Compound  Space group  Case  Functional  Remark  Result  experimental value
TlMgInCl<sub>6</sub>  P312  -  LAK  -  calculated band-gap energy 4.34 eV  -
CsK<sub>2</sub>Sb (cesium potassium antimonide)  Fm-3m  -  DD-RSH-CAM  -  calculated band-gap energy 1.66 eV  band gap = 1.0 eV (cubic, p-type photocathode)
RbScO<sub>2</sub>  P6<sub>3</sub>/mmc  +1% [1-100] uniaxial strain  r2SCAN  -  static dielectric constant κ 17.3  -
YAuTe<sub>2</sub>  R-3m  -  rev-vdW-DF2  -  volume per atom 36.6 Å³/atom  -
HfTi4S4Se6  P3m1  -1.2% uniaxial strain along [1-100]  LDA  -  density of states within about 0.4 eV of the Fermi energy 0.370 states/eV per atom  -
TaCo  Pm-3m  at the lattice parameters of VCo  mTASK  -  magnetic moment 0.89 μB per atom  -
InAlPSb  Pmm2  -  PET-OMat-S (machine-learned potential)  -  formation enthalpy -0.23 eV/atom  -
Cs<sub>2</sub>SbO<sub>3</sub>F  I4mm  -  r2SCAN  -  volume per atom 18.4 Å³/atom  -
AuInSn  Pmn2<sub>1</sub>  -  r2SCAN  -  volume per atom 24.7 Å³/atom  -
SrAg2GaAl  Imm2  -  PET-OMAD-S (machine-learned potential)  doubtful: it relaxed to a cell whose proportions differ from the given one's by over 8%  lowest zone-centre optic mode frequency (negative when imaginary) 64.64 cm^-1  -
Ga5Al3N7Sb  P3m1  -  r2SCAN  -  formation enthalpy -0.76 eV/atom  -
PdCuGa<sub>2</sub>  Fm-3m  -  PBEsol+DMFT  -  maximum dynamically screened moment of a d shell in the paramagnetic state 0.004 μB; maximum equal-time d-shell moment 0.716 μB; mass enhancement factor 1.005  -